First-principles data

BiSb3S6 in P2_1/m, donors: 5, acceptors: 5, bias: 0.3 | HSE06 with spin-orbit coupling | theoretical excess of its least direct gap over that gap: 0.00 eV | density-of-states mass of the n side's electrons: 1.11 mₑ